Simulation summary

## Sc3Cd2YTe8 [No. 166]
r²SCAN+rVV10 results
average volume per atom: 32.5 Å³ per atom

## Ta2NaKO6 [No. 160]
hybrid DFT (HSE06) results
theoretical Eg: 3.78 eV

## Sr3GeO5 [No. 160]
r²SCAN+rVV10 results
bulk modulus B: 92 GPa

## Hg3AgY4 [No. 229]
DFT (r2SCAN) results
ΔHf: -0.53 eV per atom